Calculations on cadmium mercury sulfide (CdHgS2) in R3m (under an applied pressure of 6 GPa) with LDA (remark: doubtful: the gap is so narrow that the bands may be crossed or inverted) yield a computed minimum direct band gap of 0.095 eV.
Calculations on Cu2AgZn in P4/mmm with LDA yield a volume of 12.7 Å³ per atom.
Calculations on gallium nitride (GaN) in P4_2/mnm (under an applied pressure of 12 GPa) with revTPSS yield a computed energy gap of 2.10 eV. As measured, GaN (wurtzite, P63mc) at ambient pressure has a band gap of 3.42 eV (300 K).
Calculations on Mg3Ga in Pm-3m with PBEsol (remark: without LO-TO splitting) yield a maximum zone-center phonon frequency (no LO-TO splitting) of 275 cm^-1.
With r2SCAN, we obtain for YLuGe2O7 in C2 (remark: doubtful: the cells may differ in a second way, such as a distortion that only some of them made, so their differences needn't come from the stated change) a computed energy gap of 4.55 eV.
With LDA, we obtain for As2Ca3La3PS3 in Cm (remark: doubtful) an electron band mass of 0.28 m_e.
Calculations on Sr2Bi2O7 in Imma (-1% biaxial strain in the (010) plane) with r2SCAN+D4 yield a volume of 14.9 Å³ per atom.
With PET-OMat-S (machine-learned potential), we obtain for calcium titanium iridium germanide (CaTiIr2Ge) in I-4m2 a frequency of the lowest Γ-point optical mode (negative values denote imaginary frequencies) of 110.0 cm^-1.